Simulation summary

[rev-vdW-DF2//r²SCAN+rVV10] AlEt3 adsorbed on β-Si3N4(0001) with 6.0 F and 6.0 NH per nm², molecular adsorption, coverage 0.67 nm⁻² (remark: not checked against measurements; counts from the monomer, though the vapour can be largely dimers; at best metastable, as a reacted form is lower in r2SCAN+rVV10): electronic adsorption energy ΔE_ads, exothermic negative = -0.71 eV
[ωB97M-V//r²SCAN+rVV10] adsorbed Ni(PF3)4 on alpha-cristobalite SiO2(101), 4.9 single SiOH/nm², molecular adsorption, coverage 0.61 nm⁻² (remark: the same calculation in r2SCAN+rVV10 missed its lab check): electronic adsorption energy ΔE_ads, exothermic negative = -0.76 eV
[RPBE-D3//r²SCAN+rVV10] HCHO adsorbed on hydroxylated m-HfO2(-111), 2.3 terminal + 2.3 bridging OH nm⁻², molecular adsorption, coverage 0.76 nm⁻² (remark: not checked against measurements; a bond of the surface opens): electronic adsorption energy ΔE_ads, exothermic negative = -1.03 eV
[r²SCAN+rVV10//rev-vdW-DF2] N2 adsorbate on a Mo/Si-terminated (110) slab of tetragonal MoSi2 (remark: the same calculation in rev-vdW-DF2 missed its lab check): adsorbate binding energy (negative = attractive) = -1.01 eV, E_form using NH3 gas and H2 gas as references = 0.98 eV
[RPBE-D3//r²SCAN+rVV10] N2 on clean β-Ga2O3(010), molecular adsorption, coverage 0.73 nm⁻² (remark: the surface is metastable, as it has a lower form): electronic adsorption energy ΔE_ads, exothermic negative = -0.21 eV
[RPBE-D3//r²SCAN+rVV10] SiH4 on chlorinated rutile TiO2(110) (2.6 terminal Cl and 2.6 bridging Cl per nm²), molecular adsorption, coverage 0.87 nm⁻² (remark: not checked against measurements; depends on the slab's thickness; at best metastable, as a reacted form is lower in r2SCAN+rVV10): electronic adsorption energy ΔE_ads, exothermic negative = -0.52 eV
[r²SCAN+rVV10//rev-vdW-DF2] BH2F_ads on iridium (211) (remark: the same calculation in rev-vdW-DF2 missed its lab check; a bond is so stretched that an adsorbate may be little more than its pieces; some starts fell apart, so it may be short-lived): adsorbate binding energy (negative = attractive) = -1.66 eV, formation energy w.r.t. BH3(g) + HF(g) + H2(g) = -3.09 eV
[HSE06-D3//r²SCAN+rVV10] TiCl4-adsorbed fluorinated α-Al2O3(0001) slab with 5.1 terminal and 5.1 bridging F per nm², molecular adsorption, coverage 0.73 nm⁻² (remark: not checked against measurements): electronic adsorption energy ΔE_ads, exothermic negative = -0.92 eV
[rev-vdW-DF2//r²SCAN+rVV10] atomic F adsorbed on Si(111), with one H on each top Si atom, coverage 0.87 per nm² (remark: not checked against measurements; a bond of the surface opens): electronic adsorption energy ΔE_ads, exothermic negative = -3.51 eV, adsorption energy with respect to 1/2 F2(g) = -2.33 eV
[r²SCAN+rVV10//rev-vdW-DF2] MoOCl3_ads on molybdenum (110) (remark: the same calculation in rev-vdW-DF2 missed its lab check; some starts fell apart, so it may be short-lived): adsorbate binding energy (negative = attractive) = -5.81 eV, formation energy referenced to solid Mo and gas-phase HCl, H2O and H2 = -6.29 eV
[RPBE] NH on clean Co(0001), molecular adsorption, coverage 1.19 nm⁻² (remark: the same calculation in r2SCAN+rVV10 missed its lab check): electronic adsorption energy ΔE_ads, exothermic negative = -4.09 eV
[ωB97M-V//r²SCAN+rVV10] TiCl4 on 1L h-BN, free-standing, molecular adsorption, coverage 0.74 nm⁻² (remark: not checked against measurements): electronic adsorption energy ΔE_ads, exothermic negative = -0.45 eV